{"formula": "H + Pd system (two neutral atoms in free space)", "case": "energies in the center-of-mass system, classical scattering by the repulsive branch of the lowest state identified", "xc": "scalar-relativistic LDA", "remark": "not checked against measurements", "diffusion cross-section Q⁽¹⁾ at E = 100 eV [Å²]": 1.02, "diffusion cross-section Q⁽¹⁾ at E = 300 eV [Å²]": 0.509, "diffusion cross-section Q⁽¹⁾ at E = 1000 eV [Å²]": 0.184, "diffusion cross-section Q⁽¹⁾ at E = 3000 eV [Å²]": 0.0588}
{"formula": "N + Cs system (two neutral atoms in free space)", "case": "energies in the center-of-mass system, classical scattering by the repulsive branch of the lowest state identified", "xc": "scalar-relativistic MP2", "remark": "not checked against measurements", "diffusion cross-section Q⁽¹⁾ at E = 100 eV [Å²]": 3.14, "diffusion cross-section Q⁽¹⁾ at E = 300 eV [Å²]": 1.85, "diffusion cross-section Q⁽¹⁾ at E = 1000 eV [Å²]": 0.877, "diffusion cross-section Q⁽¹⁾ at E = 3000 eV [Å²]": 0.391}
{"formula": "O + Mo system (two neutral atoms in free space)", "case": "energies in the center-of-mass system, classical scattering by the repulsive branch of the lowest state identified", "xc": "scalar-relativistic ωB97M-V", "remark": "not checked against measurements", "diffusion cross-section Q⁽¹⁾ at E = 100 eV [Å²]": 2.48, "diffusion cross-section Q⁽¹⁾ at E = 300 eV [Å²]": 1.57, "diffusion cross-section Q⁽¹⁾ at E = 1000 eV [Å²]": 0.797, "diffusion cross-section Q⁽¹⁾ at E = 3000 eV [Å²]": 0.359}
{"formula": "F + Sc system (two neutral atoms in free space)", "case": "energies in the center-of-mass system, classical scattering by the repulsive branch of the lowest state identified", "xc": "scalar-relativistic r2SCAN", "remark": "not checked against measurements", "diffusion cross-section Q⁽¹⁾ at E = 100 eV [Å²]": 2.18, "diffusion cross-section Q⁽¹⁾ at E = 300 eV [Å²]": 1.27, "diffusion cross-section Q⁽¹⁾ at E = 1000 eV [Å²]": 0.612, "diffusion cross-section Q⁽¹⁾ at E = 3000 eV [Å²]": 0.249}
{"formula": "P + Pd system (two neutral atoms in free space)", "case": "energies in the center-of-mass system, classical scattering by the repulsive branch of the lowest state identified", "xc": "scalar-relativistic Hartree-Fock", "remark": "not checked against measurements", "diffusion cross-section Q⁽¹⁾ at E = 100 eV [Å²]": 3.63, "diffusion cross-section Q⁽¹⁾ at E = 300 eV [Å²]": 2.31, "diffusion cross-section Q⁽¹⁾ at E = 1000 eV [Å²]": 1.19, "diffusion cross-section Q⁽¹⁾ at E = 3000 eV [Å²]": 0.576}
{"formula": "an isolated pair of neutral Tc atoms", "case": "lowest electronic state found, classical scattering by the repulsive part of the potential, by centre-of-mass energy", "xc": "scalar-relativistic MP2", "remark": "not checked against measurements; less sure, as one determinant describes the pair poorly; far from CCSD(T), as second order isn't enough", "diffusion cross-section Q⁽¹⁾ at E = 100 eV [Å²]": 4.34, "diffusion cross-section Q⁽¹⁾ at E = 300 eV [Å²]": 2.97, "diffusion cross-section Q⁽¹⁾ at E = 1000 eV [Å²]": 1.76, "diffusion cross-section Q⁽¹⁾ at E = 3000 eV [Å²]": 0.944}
{"formula": "Cl + K system (two neutral atoms in free space)", "case": "energies in the center-of-mass system, classical scattering by the repulsive branch of the lowest state identified", "xc": "scalar-relativistic PBE0", "remark": "not checked against measurements", "diffusion cross-section Q⁽¹⁾ at E = 100 eV [Å²]": 3.53, "diffusion cross-section Q⁽¹⁾ at E = 300 eV [Å²]": 2.01, "diffusion cross-section Q⁽¹⁾ at E = 1000 eV [Å²]": 0.883, "diffusion cross-section Q⁽¹⁾ at E = 3000 eV [Å²]": 0.381}
{"formula": "an isolated pair of neutral Ca and Te atoms", "case": "lowest electronic state found, classical scattering by the repulsive part of the potential, by centre-of-mass energy", "xc": "scalar-relativistic CCSD(T)", "remark": "not checked against measurements", "diffusion cross-section Q⁽¹⁾ at E = 100 eV [Å²]": 4.98, "diffusion cross-section Q⁽¹⁾ at E = 300 eV [Å²]": 2.92, "diffusion cross-section Q⁽¹⁾ at E = 1000 eV [Å²]": 1.46, "diffusion cross-section Q⁽¹⁾ at E = 3000 eV [Å²]": 0.724}
{"formula": "Ga + Rh system (two neutral atoms in free space)", "case": "energies in the center-of-mass system, classical scattering by the repulsive branch of the lowest state identified", "xc": "scalar-relativistic LDA", "remark": "not checked against measurements", "diffusion cross-section Q⁽¹⁾ at E = 100 eV [Å²]": 4.19, "diffusion cross-section Q⁽¹⁾ at E = 300 eV [Å²]": 2.68, "diffusion cross-section Q⁽¹⁾ at E = 1000 eV [Å²]": 1.46, "diffusion cross-section Q⁽¹⁾ at E = 3000 eV [Å²]": 0.796}
{"formula": "O + Ar system (two neutral atoms in free space)", "case": "energies in the center-of-mass system, classical scattering by the repulsive branch of the lowest state identified", "xc": "scalar-relativistic LDA", "remark": "not checked against measurements", "diffusion cross-section Q⁽¹⁾ at E = 100 eV [Å²]": 2.03, "diffusion cross-section Q⁽¹⁾ at E = 300 eV [Å²]": 1.21, "diffusion cross-section Q⁽¹⁾ at E = 1000 eV [Å²]": 0.525, "diffusion cross-section Q⁽¹⁾ at E = 3000 eV [Å²]": 0.208}
{"formula": "an isolated pair of neutral Ir and Au atoms", "case": "lowest electronic state found, classical scattering by the repulsive part of the potential, by centre-of-mass energy", "xc": "scalar-relativistic ωB97M-V", "remark": "not checked against measurements", "diffusion cross-section Q⁽¹⁾ at E = 100 eV [Å²]": 5.64, "diffusion cross-section Q⁽¹⁾ at E = 300 eV [Å²]": 3.78, "diffusion cross-section Q⁽¹⁾ at E = 1000 eV [Å²]": 2.28, "diffusion cross-section Q⁽¹⁾ at E = 3000 eV [Å²]": 1.34}
{"formula": "an isolated pair of neutral Tl and Bi atoms", "case": "lowest electronic state found, classical scattering by the repulsive part of the potential, by centre-of-mass energy", "xc": "scalar-relativistic Hartree-Fock", "remark": "not checked against measurements", "diffusion cross-section Q⁽¹⁾ at E = 100 eV [Å²]": 6.42, "diffusion cross-section Q⁽¹⁾ at E = 300 eV [Å²]": 4.31, "diffusion cross-section Q⁽¹⁾ at E = 1000 eV [Å²]": 2.57, "diffusion cross-section Q⁽¹⁾ at E = 3000 eV [Å²]": 1.47}
{"formula": "Fe + Pb system (two neutral atoms in free space)", "case": "energies in the center-of-mass system, classical scattering by the repulsive branch of the lowest state identified", "xc": "scalar-relativistic CCSD(T)", "remark": "not checked against measurements; less sure, as one determinant describes the pair poorly", "diffusion cross-section Q⁽¹⁾ at E = 100 eV [Å²]": 4.84, "diffusion cross-section Q⁽¹⁾ at E = 300 eV [Å²]": 3.03}
{"formula": "Cr + Y system (two neutral atoms in free space)", "case": "energies in the center-of-mass system, classical scattering by the repulsive branch of the lowest state identified", "xc": "scalar-relativistic CCSD(T)", "remark": "not checked against measurements; a point of its curve is missing; less sure, as one determinant describes the pair poorly", "diffusion cross-section Q⁽¹⁾ at E = 100 eV [Å²]": 3.77, "diffusion cross-section Q⁽¹⁾ at E = 300 eV [Å²]": 2.39, "diffusion cross-section Q⁽¹⁾ at E = 1000 eV [Å²]": 1.32, "diffusion cross-section Q⁽¹⁾ at E = 3000 eV [Å²]": 0.662}
{"formula": "Br + Tl system (two neutral atoms in free space)", "case": "energies in the center-of-mass system, classical scattering by the repulsive branch of the lowest state identified", "xc": "scalar-relativistic MP2", "remark": "not checked against measurements", "diffusion cross-section Q⁽¹⁾ at E = 100 eV [Å²]": 5.22, "diffusion cross-section Q⁽¹⁾ at E = 300 eV [Å²]": 3.37, "diffusion cross-section Q⁽¹⁾ at E = 1000 eV [Å²]": 1.93, "diffusion cross-section Q⁽¹⁾ at E = 3000 eV [Å²]": 1.05}
{"formula": "Te + Pt system (two neutral atoms in free space)", "case": "energies in the center-of-mass system, classical scattering by the repulsive branch of the lowest state identified", "xc": "scalar-relativistic Hartree-Fock", "remark": "not checked against measurements", "diffusion cross-section Q⁽¹⁾ at E = 100 eV [Å²]": 5.79, "diffusion cross-section Q⁽¹⁾ at E = 300 eV [Å²]": 3.85, "diffusion cross-section Q⁽¹⁾ at E = 1000 eV [Å²]": 2.23, "diffusion cross-section Q⁽¹⁾ at E = 3000 eV [Å²]": 1.25}
{"formula": "Li + Se system (two neutral atoms in free space)", "case": "energies in the center-of-mass system, classical scattering by the repulsive branch of the lowest state identified", "xc": "scalar-relativistic ωB97M-V", "remark": "not checked against measurements", "diffusion cross-section Q⁽¹⁾ at E = 100 eV [Å²]": 1.76, "diffusion cross-section Q⁽¹⁾ at E = 300 eV [Å²]": 0.902, "diffusion cross-section Q⁽¹⁾ at E = 1000 eV [Å²]": 0.360, "diffusion cross-section Q⁽¹⁾ at E = 3000 eV [Å²]": 0.134}
{"formula": "He + Rb system (two neutral atoms in free space)", "case": "energies in the center-of-mass system, classical scattering by the repulsive branch of the lowest state identified", "xc": "scalar-relativistic PBE0", "remark": "not checked against measurements", "diffusion cross-section Q⁽¹⁾ at E = 100 eV [Å²]": 1.69, "diffusion cross-section Q⁽¹⁾ at E = 300 eV [Å²]": 0.792, "diffusion cross-section Q⁽¹⁾ at E = 1000 eV [Å²]": 0.288, "diffusion cross-section Q⁽¹⁾ at E = 3000 eV [Å²]": 0.0998}
{"formula": "Co + Se system (two neutral atoms in free space)", "case": "energies in the center-of-mass system, classical scattering by the repulsive branch of the lowest state identified", "xc": "scalar-relativistic Hartree-Fock", "remark": "not checked against measurements", "diffusion cross-section Q⁽¹⁾ at E = 100 eV [Å²]": 3.74, "diffusion cross-section Q⁽¹⁾ at E = 300 eV [Å²]": 2.33, "diffusion cross-section Q⁽¹⁾ at E = 1000 eV [Å²]": 1.26, "diffusion cross-section Q⁽¹⁾ at E = 3000 eV [Å²]": 0.632}
{"formula": "Al + Ir system (two neutral atoms in free space)", "case": "energies in the center-of-mass system, classical scattering by the repulsive branch of the lowest state identified", "xc": "scalar-relativistic MP2", "remark": "not checked against measurements", "diffusion cross-section Q⁽¹⁾ at E = 100 eV [Å²]": 3.85, "diffusion cross-section Q⁽¹⁾ at E = 300 eV [Å²]": 2.39}
{"formula": "K + Te system (two neutral atoms in free space)", "case": "energies in the center-of-mass system, classical scattering by the repulsive branch of the lowest state identified", "xc": "scalar-relativistic r2SCAN", "remark": "not checked against measurements", "diffusion cross-section Q⁽¹⁾ at E = 100 eV [Å²]": 4.91, "diffusion cross-section Q⁽¹⁾ at E = 300 eV [Å²]": 2.89, "diffusion cross-section Q⁽¹⁾ at E = 1000 eV [Å²]": 1.44, "diffusion cross-section Q⁽¹⁾ at E = 3000 eV [Å²]": 0.706}
{"formula": "an isolated pair of neutral Br and Sn atoms", "case": "lowest electronic state found, classical scattering by the repulsive part of the potential, by centre-of-mass energy", "xc": "scalar-relativistic ωB97M-V", "remark": "not checked against measurements", "diffusion cross-section Q⁽¹⁾ at E = 100 eV [Å²]": 4.98, "diffusion cross-section Q⁽¹⁾ at E = 300 eV [Å²]": 3.13, "diffusion cross-section Q⁽¹⁾ at E = 1000 eV [Å²]": 1.75, "diffusion cross-section Q⁽¹⁾ at E = 3000 eV [Å²]": 0.912}
{"formula": "an isolated pair of neutral K and Ir atoms", "case": "lowest electronic state found, classical scattering by the repulsive part of the potential, by centre-of-mass energy", "xc": "scalar-relativistic LDA", "remark": "not checked against measurements", "diffusion cross-section Q⁽¹⁾ at E = 100 eV [Å²]": 4.08, "diffusion cross-section Q⁽¹⁾ at E = 300 eV [Å²]": 2.63, "diffusion cross-section Q⁽¹⁾ at E = 1000 eV [Å²]": 1.47, "diffusion cross-section Q⁽¹⁾ at E = 3000 eV [Å²]": 0.770}
{"formula": "an isolated pair of neutral Mo and Re atoms", "case": "lowest electronic state found, classical scattering by the repulsive part of the potential, by centre-of-mass energy", "xc": "scalar-relativistic ωB97M-V", "remark": "not checked against measurements", "diffusion cross-section Q⁽¹⁾ at E = 100 eV [Å²]": 4.67, "diffusion cross-section Q⁽¹⁾ at E = 300 eV [Å²]": 3.21, "diffusion cross-section Q⁽¹⁾ at E = 1000 eV [Å²]": 1.93, "diffusion cross-section Q⁽¹⁾ at E = 3000 eV [Å²]": 1.08}